{"compound": "V2TiO7", "space_group": "Pa-3", "system": "Co_{Ti}", "method": "the study of a defect (r2SCAN, along one configuration coordinate)", "width of the defect's emission band at half its height, at 300 K [eV]": 0.54, "defect's Huang-Rhys factor": 3.7}
{"compound": "stishovite (SiO2)", "space_group": "P42/mnm", "system": "(210) surface", "method": "r2SCAN", "surface energy [J/m2]": 1.68, "experiment": "SiO2 (amorphous): mean surface energy 0.26 J/m² (296 K, total surface energy (enthalpy), heat of solution)"}
{"compound": "Pt7MnN16", "space_group": "R-3", "method": "r2SCAN", "shear modulus [GPa]": 195, "Young's modulus [GPa]": 482}
{"compound": "Ga2Sr3O6", "space_group": "I4/mmm", "system": "neutral v_{O}, O-rich", "method": "r2SCAN", "defect formation energy [eV]": 4.68}
{"compound": "(0001)-oriented Pd3Rh2 surface", "space_group": "R-3m", "method": "RPA, on RPBE's structures", "adsorption energy of OH in the RPA [eV]": 0.65}
{"compound": "RuHf15Ge16", "space_group": "Cm", "method": "PBEsol", "bulk modulus [GPa]": 139}
{"compound": "(111)-oriented Al3Ho2Si2 surface", "space_group": "C2/m", "method": "r2SCAN", "surface energy [J/m2]": 1.24}
{"compound": "Ca7ZnF16", "space_group": "Fm-3m", "method": "PBE0", "calculated band gap [eV]": 8.90}
{"compound": "Zn5Nb", "space_group": "P4/mmm", "method": "r2SCAN", "volume [Å³/atom]": 14.6}
{"compound": "(001)-oriented Ag3Ca5 surface", "space_group": "I4/mcm", "method": "the study of adsorption in BEEF-vdW (on RPBE's structures)", "spread of the adsorption energy of O over BEEF-vdW's ensemble [eV]": 0.51}
{"compound": "(22-1)-oriented Zn2HgSe3 surface", "space_group": "Cc", "method": "r2SCAN", "surface energy [J/m2]": 0.43}
{"compound": "Zr3GeN", "space_group": "Cmcm", "method": "r2SCAN", "volume [Å³/atom]": 16.9}